{"compound": "CuAu-ordered copper indium sulfide", "space_group": "P-4m2", "system": "temperature: 300 K", "method": "r2SCAN", "median free path (heat carriers) [nm]": 180, "median speed (heat carriers) [km/s]": 2.4, "median lifetime (heat carriers) [ps]": 70}
{"compound": "zinc nitride fluoride (Zn2NF)", "space_group": "I-42d", "method": "r2SCAN", "remark": "signs depend on the cell's orientation", "piezoelectric strain coefficient (d14) [pC/N]": 2.0, "piezoelectric strain coefficient (d36) [pC/N]": 3.5}
{"compound": "Na2ReO3", "space_group": "P6_3/mcm", "system": "temperature: 300 K", "method": "r2SCAN", "frequency below which heat is carried (50%) [cm-1]": 45, "frequency below which heat is carried (90%) [cm-1]": 295}
{"compound": "Bi2PdO4", "space_group": "P4/ncc", "method": "r2SCAN", "remark": "without LO-TO splitting", "top optical phonon [cm-1]": 584}
{"compound": "Cu2Mg7O9", "space_group": "P-1", "method": "r2SCAN", "vibrational free energy (50 K) [meV/atom]": 69, "vibrational free energy (100 K) [meV/atom]": 68, "vibrational free energy (200 K) [meV/atom]": 63, "vibrational free energy (298 K) [meV/atom]": 50, "vibrational free energy (600 K) [meV/atom]": -24, "vibrational free energy (1000 K) [meV/atom]": -178}
{"compound": "Sr4SbNTe", "space_group": "Cmcm", "system": "electron carriers", "method": "HSE06 + spin-orbit coupling", "Seebeck coefficient at 600 K (doping 1e+18 per cm³) [μV/K]": -452, "Seebeck coefficient at 600 K (doping 1e+19 per cm³) [μV/K]": -259, "Seebeck coefficient at 600 K (doping 1e+20 per cm³) [μV/K]": -98}
{"compound": "SrBe2N2", "space_group": "I4/mcm", "method": "r2SCAN", "rms displacement along one axis at 298 K (Sr) [Å]": 0.076, "rms displacement along one axis at 298 K (Be) [Å]": 0.074, "rms displacement along one axis at 298 K (N) [Å]": 0.081}
{"compound": "lithium zinc germanate (Li2ZnGeO4)", "space_group": "Pc", "method": "r2SCAN", "energy of formation [eV/atom]": -2.04}
{"compound": "elpasolite Cs2NaYBr6", "method": "r2SCAN+rVV10", "nearest neighbours (Y–Br) [Å]": 2.77, "nearest neighbours (Na–Br) [Å]": 2.84, "nearest neighbours (Cs–Br) [Å]": 3.96}
{"compound": "inverse perovskite Ba3GeO", "space_group": "Pnma", "method": "r2SCAN+rVV10", "rms displacement at 298 K (Ba, a) [Å]": 0.130, "rms displacement at 298 K (Ba, b) [Å]": 0.124, "rms displacement at 298 K (Ba, c) [Å]": 0.125, "rms displacement at 298 K (Ge, a) [Å]": 0.130, "rms displacement at 298 K (Ge, b) [Å]": 0.126, "rms displacement at 298 K (Ge, c) [Å]": 0.124}
{"compound": "lanthanum fluorosulfide (LaSF)", "space_group": "P6_3/mmc", "system": "temperature: 600 K", "method": "r2SCAN", "frequency below which heat is carried in 100 nm grains (50%) [cm-1]": 91, "frequency below which heat is carried in 100 nm grains (90%) [cm-1]": 181}
{"compound": "3R-MoS2", "space_group": "R3m", "method": "r2SCAN+rVV10", "mean linear thermal expansion (100 K) [ppm/K]": 4.2, "mean linear thermal expansion (200 K) [ppm/K]": 6.5, "mean linear thermal expansion (300 K) [ppm/K]": 7.5, "mean linear thermal expansion (400 K) [ppm/K]": 7.9, "mean linear thermal expansion (500 K) [ppm/K]": 8.1, "mean linear thermal expansion (700 K) [ppm/K]": 8.3, "experiment": "MoS2 (hexagonal, P63/mmc): linear thermal expansion coefficient 5.84 10⁻⁶/K (polycrystal, 300 to 810 K, pellet, 95% dense)"}
{"compound": "CsDyS2", "space_group": "P63/mmc", "method": "r2SCAN+rVV10", "isochoric specific heat at 298 K [J/(g K)]": 0.262}
{"compound": "GeRuS", "space_group": "Pmn21", "system": "at 600 K", "method": "r2SCAN", "lattice thermal conductivity (a) [W/(m K)]": 6.5, "lattice thermal conductivity (b) [W/(m K)]": 7.8, "lattice thermal conductivity (c) [W/(m K)]": 8.8}
{"compound": "Ba2BiTaS6", "space_group": "C2/m", "method": "r2SCAN+rVV10", "remark": "has imaginary modes", "most imaginary phonon frequency [cm-1]": -66, "highest phonon frequency [cm-1]": 421}
{"compound": "monoclinic scandia", "method": "r2SCAN", "mean phonon frequency (Sc) [cm-1]": 281, "mean phonon frequency (O) [cm-1]": 430}
{"compound": "InAlN2", "space_group": "Pna2_1", "method": "r2SCAN", "thermal expansion at 300 K (a) [ppm/K]": 3.7, "thermal expansion at 300 K (b) [ppm/K]": 4.2, "thermal expansion at 300 K (c) [ppm/K]": 3.0}
{"compound": "Bi2Sn3Se6", "space_group": "R-3m", "method": "r2SCAN+rVV10", "energy above hull [meV/atom]": 22, "cohesive energy [eV/atom]": 3.32, "density [g/cm³]": 6.76, "formation energy with spin-orbit coupling [eV/atom]": -0.389, "experiment": "Bi2Sn3Se6 (orthorhombic): density 6.883 g/cm³ (calculated from X-ray cell)"}
{"compound": "AgPdCrO4", "space_group": "Imma", "system": "temperature: 300 K", "method": "r2SCAN+U", "lattice thermal conductivity (a) [W/(m K)]": 6.6, "lattice thermal conductivity (b) [W/(m K)]": 7.4, "lattice thermal conductivity (c) [W/(m K)]": 5.8}
{"compound": "CuBe2GaSe4", "space_group": "I-42m", "system": "at 600 K", "method": "r2SCAN", "frequency below which heat is carried in 100 nm grains (50%) [cm-1]": 64, "frequency below which heat is carried in 100 nm grains (90%) [cm-1]": 151}
{"compound": "Mg2Te2O7", "space_group": "Cm", "method": "r2SCAN", "energy above hull [meV/atom]": 59, "cohesive energy [eV/atom]": 4.32, "density [g/cm³]": 4.76, "formation energy with spin-orbit coupling [eV/atom]": -1.777}
{"compound": "BaLa2MnS5", "space_group": "I4/mcm", "system": "at 300 K", "method": "r2SCAN", "cubic forces at classical thermal displacements percent of harmonic": 18, "four phonon percent of heat carrying phonons scattering": 10, "tunnelling percent of conductivity": 19}
{"compound": "GeSbTe3", "space_group": "R-3", "method": "r2SCAN + spin-orbit coupling", "remark": "The undoped crystal's own electrons and holes change the coefficient by 10 μV/K or more up to 10¹⁸ per cm³ at 300 K, up to 10¹⁹ at 600 K and up to 10²⁰ at 900 K, and the second set's often at heavier doping and lower temperature too. Those values, of which some even have their sign reversed, hang on the gap, and on giving electrons and holes the same relaxation time. r2SCAN usually makes a gap too narrow. HSE06 gives these bands a gap of 0.34 eV", "undoped Seebeck coefficient (300 K) [μV/K]": -216, "undoped Seebeck coefficient (600 K) [μV/K]": -94, "undoped Seebeck coefficient (900 K) [μV/K]": -61}
{"compound": "Bi14Mo5O36", "space_group": "C2", "method": "r2SCAN", "elastic constant (C44) [GPa]": 40.7, "elastic constant (C55) [GPa]": 36.8, "elastic constant (C66) [GPa]": 21.8, "elastic constant (C15) [GPa]": 7.1, "elastic constant (C25) [GPa]": 3.0, "elastic constant (C35) [GPa]": 2.4}